[RPBE on r2SCAN geometries] Re in P63/mmc, Co in solid solution (remark: the same calculation in r2SCAN missed its lab check on differences between solutes): activation energy for vacancy-mediated diffusion at equilibrium, referenced to the most stable site = 4.90 eV